First-principles data

[DFT-r2SCAN] zirconium nickel germanide ZrNi4Ge2 (space group P4_2/mnm, tetragonal), (211) face, non-spin-polarized: work function = 4.58 eV
[DFT-r2SCAN] hafnium zirconium carbide Hf2ZrC2 (space group R-3m, rhombohedral), (01-15) face: work function = 3.70 eV
[DFT-r2SCAN] hafnium zirconium carbide Hf2ZrC3 (space group P-3m1, trigonal), (10-12) face: work function = 4.10 eV
[DFT-r2SCAN] tungsten silicide W5Si3 (space group I4/mcm, tetragonal), (211) face: work function = 4.59 eV
[r²SCAN+rVV10] intermetallic PaZr2 (space group Cmcm, orthorhombic), (110) face: work function = 3.48 eV
[DFT-r2SCAN] lanthanum platinum nitride La6Pt2N (space group P2_1/c, monoclinic), (011) face: work function = 2.93 eV
[DFT-r2SCAN] intermetallic SrCoAl4 (space group Pmma, orthorhombic), (102) face, non-spin-polarized: work function = 3.49 eV
[r²SCAN+rVV10] Sc6Te2Se (space group Pnma, orthorhombic), (301) face: work function = 3.59 eV
[DFT-r2SCAN] ErPd2Ge (space group Pnma), (211) surface: work function = 4.15 eV
[r²SCAN+rVV10] half-Heusler LuPdBi (space group F-43m), (110) surface: work function = 3.80 eV
[DFT-r2SCAN] Ta5GeSi2 (space group I4/mcm, tetragonal), (111) face: work function = 4.16 eV
[DFT-PBEsol] nickel boride Ni5B2 (space group C2/c, monoclinic), (11-3) face, non-spin-polarized: work function = 5.11 eV